formula	symmetry	functional	remark	result	experiment
Hg4Te2SeS	I-42m	r²SCAN+rVV10	-	electric field gradient (EFG) Vzz at tellurium nuclei 8.01 ×10²¹ V/m²; η of the EFG at Te 0.00; electric field gradient (EFG) Vzz at selenium nuclei -7.24 ×10²¹ V/m²; η of the EFG at Se 0.00; electric field gradient (EFG) Vzz at sulfur nuclei -2.26 ×10²¹ V/m²; η of the EFG at S 0.00	-
potassium copper palladium selenide (KCuPdSe5)	#11	r2SCAN meta-GGA	-	shortest Se–Se bond length 2.35 Å; minimum Cu–Se interatomic distance 2.36 Å; minimum Pd–Se interatomic distance 2.48 Å; minimum K–Se interatomic distance 3.34 Å	-
NiGeF6	#148	HSE06 hybrid DFT	-	calculated minimum vertical gap between the valence and conduction bands 6.38 eV	-
2H-WSe2	-	GW (G0W0 from r²SCAN)	-	calculated bandgap 1.47 eV	band gap 1.2 eV (layer-type)
La-Pt-Zn compound La5PtZn2	#55	r2SCAN meta-GGA	-	reflectivity (450 nm) 58 %; reflectivity (550 nm) 65 %; reflectivity (633 nm) 65 %; reflectivity (650 nm) 65 %	-
barium ytterbium nickel oxide (BaYb2NiO5)	#71	r²SCAN+U	-	magnetic moment per atom 0.00 μB/atom	-
Ti2CO	R3m	r2SCAN meta-GGA	metallic, and in good metals electrons carry most of the heat	carrier thermal conductivity LσT at room temperature calculated with PBEsol 24 W/(m·K); bulk-to-shear modulus ratio 1.60; longitudinal wave velocity 9.23 km/s; transverse sound velocity 5.39 km/s; vm 5.97 km/s; Debye temperature θD 825 K; κL,min 2.4 W/(m·K)	-
Sr2P2S6·10H2O	#2	r²SCAN+rVV10	-	bulk-to-shear modulus ratio 2.72; longitudinal wave velocity 4.37 km/s; transverse sound velocity 2.17 km/s; vm 2.44 km/s; Debye temperature θD 321 K; κL,min 0.95 W/(m·K)	-
CaFe3Si4O12	#5	r²SCAN+U shifted to the HSE06 gap	-	direct-transition absorption onset at α = 1 × 10⁴ cm⁻¹ 3.34 eV; calculated optical absorption onset relative to Eg 0.18 eV; direct-transition absorption onset at α = 10 × 10⁴ cm⁻¹ 6.48 eV; direct contribution to the absorption coefficient at 589 nm 0.00 per μm; limiting efficiency of a 0.5-micrometre-thick solar cell based on the direct absorption spectrum 1.1 %	-
Tl3Nd2NpS6	C2/m	r²SCAN+rVV10	4f levels left out	energy above the convex hull 0.0 meV per atom; theoretical density 6.71 g/cm3; net non-4f magnetic moment 0.00 μB per formula unit	-
lithium chromium zirconium sulfide (Li2CrZr2S6)	#12	r2SCAN meta-GGA	-	η of the EFG at Zr 0.34; magnitude of CQ(Zr) 5.45 MHz; highest ν_NQR(Zr) 1.60 MHz	-
cesium plutonium bromide (Cs2PuBr4)	#139	r²SCAN+rVV10	-	calculated bandgap 0.00 eV	-
lanthanum nickel aluminum silicide (La2Ni3AlSi4)	#115	r2SCAN meta-GGA	-	partial DOS of La 5d states at EF per eV and La atom 0.49; partial DOS of La 4f states at EF per eV and La atom 0.081; partial DOS of Ni 3d states at EF per eV and Ni atom 0.39; partial DOS of Al 3p states at EF per eV and Al atom 0.11; partial DOS of Si 3p states at EF per eV and Si atom 0.26	-
C13H10ClNO2	#1	r²SCAN+rVV10	-	energy above the convex hull 260 meV per atom; energy of cohesion 5.17 eV atom⁻¹; theoretical density 1.59 g/cm3	-
Ni-Cu-Au compound NiCu2Au	#139	r2SCAN meta-GGA	-	incompressibility 176 GPa	-
Mo-Co-Ga compound MoCo5Ga4	#123	r2SCAN meta-GGA	-	cell volume per atom 12.0 Å³ per atom	-
SrSbO2Cl	#63	r²SCAN shifted to the HSE06 gap	-	na(589 nm) 2.02; real part of the refractive index for E ∥ b at 589 nm 1.95; c-axis refractive index at 589 nm 2.06	-
C16H18ClN3O	#2	r²SCAN+rVV10	-	cell volume per atom 9.0 Å³ per atom	-
cesium potassium gallium antimonide (CsK2GaSb2)	#72	r²SCAN+rVV10	-	Bader volume averaged over Cs sites 44.3 Å3; Bader volume averaged over K sites 25.8 Å3; Bader volume averaged over Ga sites 20.4 Å3; Bader volume averaged over Sb sites 59.3 Å3	-
Mn-Ni-Pt compound MnNiPt3	#63	r2SCAN meta-GGA	-	partial DOS of Mn 3d states at EF per eV and Mn atom 0.27; partial DOS of Ni 3d states at EF per eV and Ni atom 0.93; partial DOS of Pt 5d states at EF per eV and Pt atom 0.54	-
dysprosium palladium antimonide (DyPdSb)	#186	r2SCAN meta-GGA	-	electronic DOS at the Fermi energy 0.077 per eV per atom	-
Nb-Ag-Au compound Nb4AgAu5	#123	r2SCAN meta-GGA	-	volume-specific absorption cross-section σ_abs/V of a small sphere in H₂O (400–700 nm) 18 μm²/μm³; volume-specific absorption cross-section σ_abs/V of a small sphere in H₂O (700–1350 nm) 3.9 μm²/μm³	-
Ti-Nb-Ir compound Ti2NbIr	#225	r2SCAN meta-GGA	-	L* 80; color coordinate a* -2; CIE b* -4; metric chroma C*ab 5	-
sodium lead indium chloride (NaPbInCl6)	#163	r²SCAN shifted to the HSE06 gap + spin-orbit coupling	-	ordinary refractive index at 589 nm 1.96; c-axis refractive index at 589 nm 1.95	-